Simulation summary

compound  space group  case  method  result
trigonal Ni9Al2Ge  No. 164  -  PBEsol  energy of formation -0.4 eV/atom
BiSbSe3  -  Zn substituting for Bi in a sheet, 1 in 7  PBEsol  lattice constant a 4.023 Å; height between the outermost atoms 7.022 Å; mean distance from the doped site to its 6 nearest neighbours 3.157 Å; change in area per atom -1.607 %
orthorhombic SnMoO5  No. 26  -  r²SCAN+SOC  hole mass (harmonic mean over directions) 4.326 m_e
orthorhombic TaW  No. 65  -  PBEsol  volume 16 Å³/atom